Formula & Symmetry & System & Functional & Remark & Result \\
\hline
HfZnZr$_4$(110) & No. 123 & 6.6 Å film & BEEF-vdW & doubtful: it includes the strain energy of another functional's geometry & specific surface energy 1.6 J m-2 \\
BaGa$_2$Mg$_3$ & No. 12 & - & PBEsol & - & B$_0$ 39 GPa \\
InPd$_3$ & No. 221 & Cd-for-Pd substitution (CdPd), 1 in 24 & HSE06 & - & density of states within about 0.4 eV of the Fermi energy 0.372 states/eV per atom \\
Cl$_6$HfLi$_2$ & - & Se-for-Cl substitution (SeCl) in a sheet, 1 in 24 & r2SCAN+D3(BJ) & doubtful: it includes the strain energy of another functional's geometry & ΔE$_{sub}$ 3.2 eV \\
CrIrNi & No. 11 & - & LDA & - & density of states within about 0.2 eV of the Fermi energy 0.817 states/eV per atom \\
hexagonal OZr(10-10) & - & 12.1 Å film & r2SCAN & - & workfunction 3.7 eV \\
Mg3La3PdIn2 & P-62m & - & r2SCAN & - & a-axis lattice constant 7.715 Å; c lattice constant 4.766 Å; calculated density 5.580 g/cm3; average nearest-neighbor distance 3.025 Å; shortest interatomic distance 2.965 Å \\
Br$_4$PdTl$_2$ & No. 123 & - & SG4 & - & calculated electronic gap between occupied and empty levels 0.581 eV \\
INbSe$_{12}$Ta$_2$ & No. 114 & - & HISS & - & mean atomic volume 28 Å3/atom \\
Hf$_6$In$_2$N(0001) & No. 164 & 5.1 Å film & r2SCAN & - & average nearest-neighbor distance 2.397 Å; slab thickness between the outermost nuclei 2.709 Å; shortest interatomic distance 2.183 Å \\
ordered Hf$_{0.8}$Ti$_{0.2}$S$_2$ & No. 164 & neutral missing S atom (VS) (site 1 of 5), 45-atom cell, from the pure elements & r2SCAN+D3(BJ)-ATM & - & defect formation energy 4.4 eV \\
Ca$_3$Ge$_2$La & No. 26 & - & PBEsol & without LO-TO splitting & highest-frequency Γ mode without LO–TO splitting 217 cm⁻¹ \\
FeNi$_6$ & No. 71 & - & r2SCAN & - & density of states within about 0.4 eV of the Fermi energy 0.957 states/eV per atom; spin polarization near E$_F$ -71.03 %; largest single-site spin moment (m$_{max}$) 2.959 Bohr magnetons \\
Ga5P2As2Sb & C2 & In substituting for Ga (next to 2 As and 2 P), 1 in 15 & TPSS & - & calculated widest gap in the density of states around E$_F$ 0.865 eV; calculated electronic gap between occupied and empty levels 0.865 eV \\
NbWRh2Ni4 & Cmmm & - & LDA & - & density of states within about 0.4 eV of the Fermi energy 0.929 states/eV per atom \\
Ga$_6$InP$_7$ & No. 160 & neutral antisite In on the P sublattice (InP) (site 4 of 7), 42-atom cell, from the pure elements & r2SCAN & doubtful & defect formation energy 3.3 eV \\